Computed values

Within r2SCAN on r2SCAN+rVV10 geometries, one He atom in Si$_{46}$N$_{32}$C$_{26}$H$_{28}$ model of a-SiCN:H at 21 at% H (guest in the most stable position of one cell, its centre 2.59 Å from the nearest atom of the empty glass, nearest guest–host pair He–H at 2.59 Å) (remark: not checked against measurements; the glass is a bond-switching model) is found to have an E(host + dissolved gas) − E(host) − E(free gas) of 0.00 eV.
A Zn atom (bonded to 6 O; 3.18 Å from the defect) at interstitial H (charge -1; as H on metal; nearest metals Ga at 1.7 Å, Zn at 1.7 Å, Zn at 2.8 Å, Ga at 3.1 Å and Zn at 3.2 Å) in a-InGaZnO$_4$ was studied in HSE06 on r2SCAN geometries (remark: such values missed their lab check; a learned potential made the glass; usually not the lowest form at this charge), where its ⁶⁷Zn quadrupole coupling C_Q (eQV_zz/h) equals 16.0 MHz.
the reaction SiH2CH2CHCH2* → SiHCH2CHCH2* + H* on Si-terminated IrSi(011) (axes b < a < c) was studied in r2SCAN+rVV10//rev-vdW-DF2 (remark: not checked against measurements), where its reaction energy relative to isolated adsorbed species, without coadsorbate interactions equals -0.31 eV.
Reacted trisilylamine (split into SiH3 (on O) and H6NSi2 (on Hf)) on clean m-HfO$_2$($\bar{1}$11) (adsorption density 0.76 nm⁻²) was studied in r2SCAN on r2SCAN+rVV10 geometries (remark: other products may be lower), where its ΔE$_{vac}$ relative to the adsorbate-free surface equals -0.11 eV.
Within r2SCAN+rVV10, polar orthorhombic (Pca21) Hf0.5Zr0.5O2 with Al on 12.5% of the cation sites and Ta on 12.5% of the cation sites (stress-free, one quasi-random Hf12Zr12Al4Ta4O64 cell) is found to have a volume per cation site of 32.90 Å^3 and a ⟨δ$_{polar}$⟩ of the anions from fluorite sites of 0.215 angstrom.
A substitutional Na impurity at the Zr site in ordered Hf$_{0.5}$Zr$_{0.5}$O$_2$ [Cmmm] (chemical potentials referenced to the elemental phases) was studied in rev-vdW-DF2 with HSE06 band edges (remark: not checked against measurements), where its formation energy for E$_F$ in the middle of the band gap equals 6.72 eV and its favored charge state for the Fermi level at the gap center equals -3 e.
Within HSE06 on r2SCAN+rVV10 geometries, Ba-doped tetragonal (P42/nmc) HfO$_2$ with Ba on 6.25% of cation sites and compensating vacancies on 3.12% of O sites (zero stress, one Hf$_{30}$Ba$_2$O$_{62}$ special quasirandom structure (SQS)) (remark: the same calculation in r2SCAN+rVV10 missed its lab check; the tetragonal cell is distorted, and is tetragonal only on average) is found to have a ΔE relative to the polar Pca2_1 phase of -6.7 meV per formula unit.
Within PBE0-D3(BJ)//ωB97X-D3(BJ), the gas-phase dissociation Mg(OMe)2 → Mg(OMe) + OCH3 (remark: not checked against measurements) is found to have an energy required to break the bond at T = 0 K of 3.74 eV.
Within PBE0-D3(BJ)//ωB97X-D3(BJ), the gas-phase dissociative electron attachment e⁻ + GeHMe2 → GeHMe + CH3⁻ (remark: not checked against measurements) is found to have a thermochemical onset at 0 K of 2.26 eV.
a free-standing (210) film of 7 cation layers cut from antipolar orthorhombic (Pbca) ZrO2 (indexed on a 10.1 × 5.3 × 5.1 Å cell, bare) was studied in r2SCAN+rVV10 (remark: not checked against measurements), where its surface energy per unit area (mean of both faces) equals 1.95 J/m^2, its relative energy ΔE referenced to monoclinic P21/c bulk equals 666.2 meV per cation, its energy of the parent bulk crystal relative to the bulk monoclinic (P21/c) phase equals 21.0 meV per cation and its abs(E$_{vac}$(top face) − E$_{vac}$(bottom face)) equals 0.13 eV.
Within r2SCAN+rVV10, a rutile-type TiO$_2$–HfO$_2$ superlattice with (001) interfaces (fully relaxed I$\bar{4}$ cell, repeat of 2 + 2 cation layers) (remark: not checked against measurements; functionals give different space groups) is found to have a calculated E$_g$ of 2.75 eV.
Within rev-vdW-DF2//r2SCAN+rVV10, the reaction [C4H8O]* + Mo(PhEt)2 → [C4H8O]Mo(PhEt)* + PhEt (Mo(PhEt)2 = bis(ethylbenzene)molybdenum) at a full inhibitor layer of butanal (bound by butanal → C4H8O*; 0.9 per nm²) on amorphous Si$_3$N$_4$ with 4.3×10¹⁴ cm⁻² NH$_2$ and 4.3×10¹⁴ cm⁻² NH (1.16 nm² supercell) (remark: not checked against measurements; from a constrained structure, not a true saddle; its edge-sharing tetrahedra may be unusually reactive; one patch of a glass that a learned potential made; the slab has a lower form) is found to have a transition-state level, with the zero of energy at the separated reactants of 1.17 eV.
Within ωB97M-V//PBE0-D3(BJ), the gas-phase reaction Al(EtCp) → Al + EtCp (remark: not checked against measurements) is found to have a reaction enthalpy at 298 K of 393.3 kJ/mol.
In the lab, Mo (bcc, Im-3m) shows a work function of 4.6 eV. the Mo (855) surface [Im$\bar{3}$m] (stepped surface with (211) terraces, unreconstructed) was studied in RPBE on rescaled PBEsol geometries (remark: not checked against measurements), where its workfunction equals 3.84 eV.
the gas-phase dissociation ZnCl(NEtMe)⁻ → ZnCl + NEtMe⁻ was studied in ωB97M-V//ωB97X-D3(BJ) (remark: not checked against measurements), where its dissociation energy D_0 equals 2.81 eV.
An O atom (neighbours Zn at 1.89 Å (which has 2 O), Zn at 1.97 Å (4 O), Zn at 1.99 Å (4 O), Zn at 2.03 Å (4 O); 3.07 Å from the defect) at an O vacancy holding one H (charge 0; as H on metal; the missing O was bonded to 1 Ga and 3 Zn; nearest metals Zn at 1.8 Å, Ga at 1.9 Å, Zn at 2.2 Å, Zn at 2.7 Å and Zn at 3.5 Å) in a-InGaZnO (In:Ga:Zn = 1:3:6) was studied in r²SCAN (remark: a learned potential made the glass; it may ionize in a larger cell; this form is never the stable one in HSE06), where its atomic s spin population ρ$_s$ in the PAW sphere equals 0.006 electrons and its p-projected spin density integrated over the atomic PAW sphere equals 0.052 electrons.
gaseous Cr(CO)4 (name: tetracarbonylchromium) was studied in ωB97M-V//ωB97X-D3(BJ), where its contribution of chromium 3d atomic orbitals to the molecular orbital that loses an electron on vertical ionization equals 74 %, its contribution of oxygen 2p atomic orbitals to the molecular orbital that loses an electron on vertical ionization equals 15 %, its contribution of carbon 2p atomic orbitals to the molecular orbital that loses an electron on vertical ionization equals 9 % and its root-mean-square orbital radius r$_{rms}$ of the electron removed by vertical ionization equals 1.5 angstrom.
Within HSE06, interstitial oxygen near the interface between amorphous HfO$_2$ and the underlying amorphous InGaZn$_4$O$_7$ (3.3 Å into the amorphous InGaZn4O7 from interface 1, bonded to 1 O + 2 Zn at charge 0, bonded to 1 Hf + 3 Zn at charge -2) (remark: one site in one model; a metastable level; includes a wider rearrangement of the stack; the defect moves or rebonds away from this site; not converged with the cell's size; its depth differs with its charge; this method missed its lab check) is found to have an ε(-1/-2) − E$_{VBM}$, a-InGaZn$_4$O$_7$ of 1.19 eV, an energy from the -1/-2 transition level up to the amorphous InGaZn$_4$O$_7$ CBM of 1.28 eV, an ε(-1/-2) − E$_{VBM}$, a-HfO$_2$ of 0.89 eV and an energy from the -1/-2 transition level up to the amorphous HfO$_2$ CBM of 4.66 eV.
Within r2SCAN+rVV10//rev-vdW-DF2, the HfSi(210) surface reaction HN(CH$_3$)$_2$* → N(CH$_3$)$_2$* + H* (Si-terminated slab, cell edges b < c < a) (remark: not checked against measurements) is found to have a reaction energy relative to isolated adsorbed species, without coadsorbate interactions of 0.51 eV.
Within HSE06, P21/c ZrO$_2$ with N substituting on 6.25% of anion sites, charge-balanced by O vacancies at 3.12% site concentration (fully relaxed Zr$_{32}$O$_{58}$N$_4$ supercell) (remark: not checked against measurements) is found to have a shortest pseudocubic lattice parameter of 5.166 angstrom, an intermediate pseudo-cubic cell parameter of 5.198 angstrom and a max(a$_{pc}$, b$_{pc}$, c$_{pc}$) of 5.323 angstrom.
Within RPBE-D3//r2SCAN+rVV10, CF$_3$ on hydroxylated α-cristobalite SiO$_2$(101) with 4.9 Q3 silanols per nm² (coverage 0.61 per nm², reacted: split into CHOF2 (with OH from the surface, unbound) and F (on Si), 1 C-F bond opened) (remark: the same calculation in r2SCAN+rVV10 missed its lab check; other products may be lower) is found to have a reactive adsorption energy from the gas (negative if exothermic) of -0.98 eV.
Within PBEsol, ζ-Fe2N-type V$_2$C (after r2SCAN structural relaxation, unit cell with a < c < b) is found to have a ρλ along the a axis at constant λ of 15.9 ×10⁻¹⁶ Ω m², a (ρ₀λ)_b, constant mean free path of 24.9 ×10⁻¹⁶ Ω m², a resistivity–mean free path product for transport along c, constant-λ approximation of 16.7 ×10⁻¹⁶ Ω m² and a ρ$_{0λ}$ from the directionally averaged conductivity in the constant-mean-free-path approximation of 18.4 ×10⁻¹⁶ Ω m².
Within RPBE on rescaled PBEsol geometries, adsorbed atomic C on the (0001) surface of Ru [P63/mmc] (unreconstructed, with the B step (close-packed, with a triangular microfacet), on the vicinal (01-19) surface with terraces 10.5 Å wide on average, between A and B steps in turn, one C per 8.1 Å of step, with C at the step, in an hcp hollow, bonded to 2 Ru of the terrace and 1 Ru of the step's foot) (remark: not checked against measurements) is found to have an E − E(most stable terrace site) of 0.34 eV.
Within RPBE//rev-vdW-DF2, CH$_3$CH$_2$CH$_2$* on N/Ti-terminated TiN(100) (remark: the same calculation in rev-vdW-DF2 missed its lab check) is found to have an E$_{form}$ using CH$_4$ gas and H$_2$ gas as references of 2.76 eV.